Simulation summary

MnFe<sub>2</sub>In<sub>3</sub> (P4/mmm) was studied in DFT-LDA, where its electronic density of states near the Fermi level (within about 0.4 eV) equals 1.213 states/eV per atom, its spin polarization P close to the Fermi level equals -57.49 % and its maximum local spin moment equals 2.687 μB.
Within DFT-LDA, NaSr<sub>2</sub>LaSe<sub>4</sub> (P2/m) is found to have an atomic volume of 28 Å^3/atom.
PuCl<sub>3</sub> (plutonium trichloride) (P6<sub>3</sub>/m) was studied in DFT (PBEsol) (remark: without LO-TO splitting), where its top zone-centre optical mode equals 241 cm-1.
Ga7P4N3 (R3m) was studied in WC, where its theoretical band gap equals 0.0 eV.
Within DFT (PBEsol), Cs<sub>3</sub>Cl<sub>2</sub>Br (P-3m1) is found to have a formation enthalpy of -2.0 eV/atom.
TiAgAl2 (P4mm) was studied in DFT (r2SCAN), where its bulk modulus equals 109 GPa.
NbVSe<sub>5</sub> (Pnma) was studied in vdW-DF2 (remark: doubtful: it includes the strain energy of another functional's geometry), where its formation enthalpy equals -0.3 eV/atom.
HfPb<sub>2</sub> (Cmcm) was studied in MACE-MPA-0 (machine-learned potential), where its bulk modulus equals 67 GPa.